Calculated properties

decomposition of surface-bound AlH2Br to surface-bound AlHBr and hydrogen adatom on Mo(110); harmonic transition-state theory on optB88-vdW//rev-vdW-DF2 (remark: the same calculation in rev-vdW-DF2 missed its lab check on barriers); log₁₀ of the forward rate constant kf (s⁻¹) at 200 °C 12.6; log₁₀ of the forward rate constant kf (s⁻¹) at 300 °C 12.7; log₁₀ of the forward rate constant kf (s⁻¹) at 400 °C 12.7; log10 γ at 300 °C, γ = reaction probability per gas-surface collision 0.0
reaction Ru(acac)* → Ru* + acac* on Ru(0001), acac: acetylacetonate; harmonic transition-state theory on RPBE//rev-vdW-DF2; log₁₀ of the forward rate constant kf (s⁻¹) at 200 °C -2.6; log₁₀ of the forward rate constant kf (s⁻¹) at 300 °C -0.1; log₁₀ of the forward rate constant kf (s⁻¹) at 400 °C 1.7; log10 of the reverse rate coefficient in s⁻¹ per surface site at 300 °C, for unit coverages of the reacting species 7.8
the reaction AlF2* → AlF* + F* on Al-terminated RuAl(100); harmonic transition-state theory on optB88-vdW//rev-vdW-DF2 (remark: the same calculation in rev-vdW-DF2 missed its lab check on barriers); log₁₀ of the forward rate constant kf (s⁻¹) at 200 °C 7.3; log₁₀ of the forward rate constant kf (s⁻¹) at 300 °C 8.3; log₁₀ of the forward rate constant kf (s⁻¹) at 400 °C 9.0; log10 of the reverse rate coefficient in s⁻¹ per surface site at 300 °C, for unit coverages of the reacting species 11.1
CHCO* → CH* + CO* on W(110); harmonic transition-state theory on RPBE//rev-vdW-DF2; log₁₀ of the forward rate constant kf (s⁻¹) at 200 °C 4.7; log₁₀ of the forward rate constant kf (s⁻¹) at 300 °C 6.2; log₁₀ of the forward rate constant kf (s⁻¹) at 400 °C 7.3; log10 of the reverse rate coefficient in s⁻¹ per surface site at 300 °C, for unit coverages of the reacting species 1.8
the reaction RhCp(CO)2* → Rh(cyclo[CCHCHCHCH])(CO)2* + H* on Rh(111) precovered with 3.8 NH per nm², 1.57 nm² cell; harmonic transition-state theory on rev-vdW-DF2 (remark: this method missed its lab check on clean surfaces' barriers; may be too fast, as any rise to the separated fragments isn't counted); log₁₀ of the forward rate constant kf (s⁻¹) at 200 °C 7.0; log₁₀ of the forward rate constant kf (s⁻¹) at 300 °C 8.0; log₁₀ of the forward rate constant kf (s⁻¹) at 400 °C 8.7; common logarithm of the reaction probability per surface collision from the gas phase at 300 °C, layer blocking not included 0.0
decomposition of surface-bound CH3C(CH)CH3 to surface-bound CH3C(C)CH3 and hydrogen adatom on Ir(111); harmonic transition-state theory on RPBE//rev-vdW-DF2; log₁₀ of the forward rate constant kf (s⁻¹) at 200 °C 13.0; log₁₀ of the forward rate constant kf (s⁻¹) at 300 °C 13.1; log₁₀ of the forward rate constant kf (s⁻¹) at 400 °C 13.1; log10 of the reverse rate coefficient in s⁻¹ per surface site at 300 °C, for unit coverages of the reacting species 6.2
H2(ads) + I(ads) → HI(ads) + H(ads) on Al-terminated Al3Ta(110); harmonic transition-state theory on r2SCAN+rVV10//rev-vdW-DF2 (remark: the same calculation in rev-vdW-DF2 missed its lab check on barriers); log10 of the forward rate coefficient in s⁻¹ per surface site at 200 °C, for unit coverages of the reactants -6.3; log10 of the forward rate coefficient in s⁻¹ per surface site at 300 °C, for unit coverages of the reactants -3.4; log10 of the forward rate coefficient in s⁻¹ per surface site at 400 °C, for unit coverages of the reactants -1.4; log10 of the reverse rate coefficient in s⁻¹ per surface site at 300 °C, for unit coverages of the reacting species 12.8
reaction Rh(Cp)* + H* → Rh* + CpH* on Si-terminated MnP-type RhSi(011) (axes b < a < c); harmonic transition-state theory on rev-vdW-DF2 (remark: this method missed its lab check on barriers; the path may rise further; only an estimate, as no saddle converged); log10 of the forward rate coefficient in s⁻¹ per surface site at 200 °C, for unit coverages of the reactants -11.4; log10 of the forward rate coefficient in s⁻¹ per surface site at 300 °C, for unit coverages of the reactants -7.3; log10 of the forward rate coefficient in s⁻¹ per surface site at 400 °C, for unit coverages of the reactants -4.4; log10 of the reverse rate coefficient in s⁻¹ per surface site at 300 °C, for unit coverages of the reacting species 1.6
decomposition of surface-bound AlH3I to surface-bound AlH3 and iodine adatom on Cu(111); harmonic transition-state theory on RPBE//rev-vdW-DF2 (remark: a bond is so stretched that an adsorbate may be little more than its pieces); log₁₀ of the forward rate constant kf (s⁻¹) at 200 °C 10.7; log₁₀ of the forward rate constant kf (s⁻¹) at 300 °C 11.1; log₁₀ of the forward rate constant kf (s⁻¹) at 400 °C 11.3
the reaction Ni(tmeda)* → Ni* + tmeda* on Al/Ni-terminated NiAl(110), tmeda: tetramethylethylenediamine; harmonic transition-state theory on RPBE//rev-vdW-DF2 (remark: DFT didn't follow the whole path); log₁₀ of the forward rate constant kf (s⁻¹) at 200 °C 1.3; log₁₀ of the forward rate constant kf (s⁻¹) at 300 °C 3.3; log₁₀ of the forward rate constant kf (s⁻¹) at 400 °C 4.7; log10 of the reverse rate coefficient in s⁻¹ per surface site at 300 °C, for unit coverages of the reacting species 11.1
CH3N(CH)N* → CH3NN* + CH* on Pt(111); harmonic transition-state theory on RPBE//rev-vdW-DF2; log₁₀ of the forward rate constant kf (s⁻¹) at 200 °C 6.9; log₁₀ of the forward rate constant kf (s⁻¹) at 300 °C 8.1; log₁₀ of the forward rate constant kf (s⁻¹) at 400 °C 9.0; log10 of the reverse rate coefficient in s⁻¹ per surface site at 300 °C, for unit coverages of the reacting species 1.0
*SiH2I2 → *SiHI2 + *H on the Co/Si-terminated CoSi2(110) facet; harmonic transition-state theory on optB88-vdW//rev-vdW-DF2 (remark: the same calculation in rev-vdW-DF2 missed its lab check on barriers; it probably has a faster way to split; no saddle was found on the path); log₁₀ of the forward rate constant kf (s⁻¹) at 200 °C 11.3; log₁₀ of the forward rate constant kf (s⁻¹) at 300 °C 11.7; log₁₀ of the forward rate constant kf (s⁻¹) at 400 °C 12.0; log10 of the reverse rate coefficient in s⁻¹ per surface site at 300 °C, for unit coverages of the reacting species 4.8; log10 γ at 300 °C, γ = reaction probability per gas-surface collision 0.0